DFT results

According to r2SCAN, the hafnium manganese germanide HfMnGe (space group P$\bar{6}$2m) has a shear modulus of 83 GPa and a Young's modulus of 203 GPa. According to r2SCAN, NaSi$_{2}$O$_{4}$(OH) (space group C2/m) has a shear modulus of 19 GPa and a Young's modulus of 47 GPa. According to r2SCAN, MnFeAl intermetallic (space group P4/nmm) has a shear modulus of 57 GPa and a Young's modulus of 144 GPa. According to r2SCAN, the hafnium molybdenum carbide Hf$_{2}$Mo$_{2}$C$_{3}$ (space group C2/m) has a shear modulus of 131 GPa and a Young's modulus of 328 GPa. At the r2SCAN level, La2RhGe3 (space group P6/mmm) shows a shear modulus of 51 GPa and a Young's modulus of 129 GPa. At the r2SCAN level, the scandium manganese silicide ScMnSi (space group P$\bar{6}$2m) shows a shear modulus of 75 GPa and a Young's modulus of 178 GPa. At the r2SCAN level, Co$_{4}$GeO$_{8}$ (space group F$\bar{4}$3m) (non-spin-polarized) shows a shear modulus of 83.9 GPa and a Young's modulus of 217 GPa. According to r2SCAN+U, the copper cobalt oxide Cu$_{2}$CoO$_{4}$ (space group Fd$\bar{3}$m) has a shear modulus of 65 GPa and a Young's modulus of 175 GPa. At the r2SCAN+U level, the manganese fluoride MnF$_{6}$ (space group P$\bar{1}$) shows a shear modulus of 7 GPa and a Young's modulus of 17 GPa. According to r2SCAN+U, the lithium calcium chromium fluoride LiCaCrF$_{6}$ (space group P$\bar{3}$1c) has a shear modulus of 34 GPa and a Young's modulus of 88 GPa. According to r2SCAN, TiCoPt intermetallic (space group Cmcm) has a shear modulus of 76 GPa and a Young's modulus of 202 GPa. At the r2SCAN level, the titanium palladium germanide TiPdGe (space group P$\bar{6}$2m) shows a shear modulus of 65.9 GPa and a Young's modulus of 174 GPa. At the r2SCAN level, the hafnium titanium nitride HfTi$_{2}$N$_{2}$ (space group R$\bar{3}$m) shows a shear modulus of 141 GPa and a Young's modulus of 349 GPa. According to r2SCAN, the strontium scandium oxide Sr$_{3}$Sc$_{2}$O$_{6}$ (space group I4/mmm) has a shear modulus of 55 GPa and a Young's modulus of 141 GPa. According to r2SCAN, Co23B6 (space group Fm-3m) has a shear modulus of 82 GPa and a Young's modulus of 221 GPa. According to r2SCAN, the titanium niobium boride TiNbB$_{2}$ (space group Amm2) has a shear modulus of 198 GPa and a Young's modulus of 468 GPa.